* Nb$_{2}$O$_{5}$ in Pbam: SevenNet-l3i5 (machine-learned potential) (remark: doubtful: it relaxed to a cell whose proportions differ from the given one's by over 8%) energy relative to the I4/mmm structure -56.40 meV/atom
* CuO in P4/nmm: LDA (VWN) (remark: doubtful: it includes the strain energy of another functional's geometry) energy relative to the I4/mmm structure 61.43 meV/atom
* NaAgO in I4/mmm, initial structure: I$\bar{4}$m2: PBEsol energy relative to the I4/mmm structure 0.00 meV/atom
* α-quartz SiO2 in P3221: non-SCC DFTB (tight binding) energy relative to the I4/mmm structure -20.28 meV/atom
* Ta$_{2}$O$_{5}$ in Pbam: PBEsol (remark: doubtful: it includes the strain energy of another functional's geometry) energy relative to the I4/mmm structure -54.16 meV/atom
* rock-salt LiCl in Fm-3m: rev-vdW-DF2 energy relative to the I4/mmm structure -70.98 meV/atom
* BaO2 in Pnma: PET-MAD-S 1.6 (machine-learned potential) energy relative to the I4/mmm structure 33.92 meV/atom
* Cu in Cmcm: MACE-MPA-0 (machine-learned potential) energy relative to the I4/mmm structure 107.0 meV/atom
* V2S5 in Cmmm: r2SCAN (remark: doubtful: it includes the strain energy of another functional's geometry) energy relative to the I4/mmm structure -105.6 meV/atom
* BaS$_{2}$ in Cmmm: PBE+D3(BJ) energy relative to the I4/mmm structure 0.18 meV/atom
* HgI in P6$_{3}$mc: SevenNet-0 (machine-learned potential) (remark: doubtful: it includes the strain energy of another functional's geometry) energy relative to the I4/mmm structure 210.6 meV/atom
* AgIn$_{2}$ in I4/mcm: PBEsol (remark: doubtful: it includes the strain energy of another functional's geometry) energy relative to the I4/mmm structure 65.58 meV/atom